DFT results

| formula | space group | functional | states at Fermi level [per eV per atom] |
|---|---|---|---|
| Cr₂MnO₆ | P1̄ | r2SCAN+U | 0.191 |
| Pt₅Ir₂Ni₇Ta₆ | Cm | r2SCAN | 0.40 |
| La₂O₂Cl | P4/nmm | r2SCAN+rVV10 | 0.232 |
| Ga₃CuPd₂Zr₃ | P6̄2m | r2SCAN | 0.54 |
| orthorhombic FeCaO₃ | - | r2SCAN+U | 0.059 |
| Mn₂Ca₂SbAs₃ | Imm2 | r2SCAN+rVV10 | 0.053 |
| VMnLa₂O₆ | R3̄ | r2SCAN+rVV10 | 0.035 |